| Crystal | Symmetry | System | Theory | Result |
|---|---|---|---|---|
| S2 Sb4 Se3 Te1 | Pm | lattice fixed to that of In4S2Se3Te | r2SCAN+D3(BJ) | median energy of the optical transitions 2.349 eV |
| S2 Se4 W3 | P3m1 | - | r2SCAN+rVV10 | volume 20.4 Å³/atom |
| γ-Li3PO4 | - | +3% biaxial (010) strain at constant perpendicular cell length | DFT-r2SCAN | mean distance to the nearest neighbour 1.706 Å; shortest distance from O to its first shell of neighbours 1.548 Å; longest distance from O to its first shell of neighbours 1.553 Å |
| Lu1 S4 Sc5 Se4 | P-1 | - | DFT-r2SCAN | formation energy -2.12 eV/atom |